First-principles data

| Formula | Space group | Case | Functional | Remark | E_form [eV atom⁻¹] |
|---|---|---|---|---|---|
| K2Mg2AsP | P4mm | 1 + 1 superlattice | LAK | doubtful: it includes the strain energy of another functional's geometry | -0.8 |
| WMoRu5Rh | Amm2 | - | HSE06 | doubtful: it includes the strain energy of another functional's geometry | -0.2 |
| monoclinic Sn4SSe2Te | C2/m | - | PET-OMAD-S (machine-learned potential) | - | -0.4 |
| monoclinic KHBr2 | C2/c | - | LDA | doubtful: it includes the strain energy of another functional's geometry | -1.2 |
| monoclinic Li2BaCdSb2 | C2/m | - | PET-OMAD-S+D3(BJ) (machine-learned potential) | - | -0.7 |
| orthorhombic NbInSn | Cmcm | - | HSE06 | - | 0.0 |
| Ni10SiGe | P-1 | - | r2SCAN | doubtful | -0.2 |
| SrLa2ZrO6 | R-3 | - | SevenNet-l3i5 (machine-learned potential) | - | -3.3 |
| monoclinic Sn2OF2 | C2/m | - | r2SCAN | doubtful: it includes the strain energy of another functional's geometry | -2.0 |
| Cs3LaSc2S6 | Cm | - | PBEsol | - | -1.8 |
| orthorhombic Pt3Zn2Al | Cmmm | - | PBEsol | - | -0.7 |
| trigonal Pb2CdSe3 | P-3m1 | - | LDA | - | -0.5 |
| orthorhombic TaCu | Pmmn | - | SCAN+rVV10 | doubtful: it includes the strain energy of another functional's geometry | 0.1 |
| triclinic HfZrTiSSe5 | P1 | - | rVV10 | - | -1.3 |
| Mg3HgO4 | P-6m2 | - | SevenNet-l3i5 (machine-learned potential) | - | -1.9 |
| monoclinic Be2ZnSe3 | Cc | - | OFR2 | - | -0.8 |
| monoclinic ZrSn2S6 | C2/m | - | LDA | - | -0.9 |
| orthorhombic Re5Ga | Cmmm | - | LDA | doubtful: it includes the strain energy of another functional's geometry | 0.2 |
| monoclinic ordered In0.5Al0.5Se | C2/c | - | r2SCAN | - | -0.8 |
| monoclinic ordered MnS0.25Se0.75 | Cm | - | PBEsol | not the ground state | -0.2 |
| tetragonal Zr4MoPd | P4/mmm | - | vdW-DF3-opt1 | doubtful: it includes the strain energy of another functional's geometry | -0.2 |
| HgCd3S2Te2 | P3m1 | - | SG4 | - | -0.3 |
| trigonal BaSrAl3GaO8 | P3 | - | rMS-RPBEl | - | -2.7 |
| tetragonal Cu4TiSe4 | I-42m | - | SCAN | doubtful: it includes the strain energy of another functional's geometry | -0.5 |